With r2SCAN+rVV10, we obtain for amorphous Ge23Se77 (remark: a learned potential made the glass) a density of 4.179 g/cm³, a Young's modulus of 13.8 GPa, a mean coordination of 2.46, a mean bond length of 2.375 Å and a formation energy of -0.125 eV/atom.
Calculations on amorphous aluminum silicon lanthanum oxide (Al0.5Si0.4La0.1O1.7) with a learned potential yield a density of 2.990 g/cm³, a number density of 73.87 atoms/nm³ and a mean coordination of the cations of 4.462.
Calculations on amorphous Mo72Ti16Ta12 with r2SCAN (remark: a learned potential made the glass) yield a density of 9.899 g/cm³, a mean coordination of 12.9, a mean bond length of 2.909 Å and a formation energy of 0.216 eV/atom.
Calculations on amorphous Si46Ge22Al16Zr16 oxide with r2SCAN+rVV10 (remark: a learned potential made the glass) yield a density of 3.054 g/cm³, a Young's modulus of 61.4 GPa, a mean coordination of the cations of 4.23, a mean bond length of 1.750 Å and a formation energy of -2.78 eV/atom.
Calculations on amorphous Si79Sc21 oxide with a learned potential yield a density of 2.425 g/cm³, a number density of 68.25 atoms/nm³ and a mean coordination of the cations of 4.247.
Calculations on amorphous Se-Si-Ga (15 at.% Si and 5 at.% Ga, balance Se) with a learned potential yield a density of 3.718 g/cm³, a number density of 31.59 atoms/nm³ and a mean coordination of 2.415.
Calculations on amorphous germanium silicon lanthanum tellurium oxide (Ge0.57Si0.14La0.1Te0.19O1.95) with r2SCAN+rVV10 (remark: a learned potential made the glass) yield a density of 4.341 g/cm³, a Young's modulus of 60.0 GPa, a mean coordination of the cations of 4.45, a mean bond length of 1.904 Å and a formation energy of -1.96 eV/atom.
With r2SCAN+rVV10, we obtain for amorphous Si22In17Te61 (remark: a learned potential made the glass) a density of 4.865 g/cm³, a Young's modulus of 20.8 GPa, a mean coordination of 2.92, a mean bond length of 2.669 Å and a formation energy of -0.120 eV/atom.
With r2SCAN+rVV10, we obtain for amorphous Ti68Ba18Nb14 oxide (remark: a learned potential made the glass) a density of 4.423 g/cm³, a mean coordination of the cations of 6.20, a mean bond length of 2.174 Å and a formation energy of -3.29 eV/atom.
With r2SCAN, we obtain for amorphous Co-B-Cr (13 at.% B and 5 at.% Cr, balance Co) (remark: a learned potential made the glass) a density of 8.414 g/cm³, a mean coordination of 12.3, a mean bond length of 2.449 Å and a formation energy of 0.0875 eV/atom.
Calculations on amorphous tantalum bismuth oxide (Ta0.57Bi0.43O2.07) with r2SCAN+rVV10 (remark: a learned potential made the glass) yield a density of 8.286 g/cm³, a Young's modulus of 69.7 GPa, a mean coordination of the cations of 5.78, a mean bond length of 2.132 Å and a formation energy of -2.46 eV/atom.
Calculations on amorphous hafnium lanthanum zirconium silicon oxide (Hf0.53La0.25Zr0.12Si0.1O1.875) with r2SCAN+rVV10 (remark: a learned potential made the glass) yield a density of 7.514 g/cm³, a Young's modulus of 121 GPa, a mean coordination of the cations of 6.41, a mean bond length of 2.200 Å and a formation energy of -3.68 eV/atom.